Computed values

When a Te dopant on a Se site (Te_Se) (next to 1 Y) in Ba2YInSe5 (space group No. 4) (1 of 20 replaced) is calculated with HSE06, the substitution energy is 0.81 eV.
When a P dopant on a Te site (P_Te) in Cu2CdSnTe4 (space group No. 121) (1 of 16 replaced) is calculated with LDA (remark: doubtful: it includes the strain energy of another functional's geometry), the substitution energy is 0.47 eV.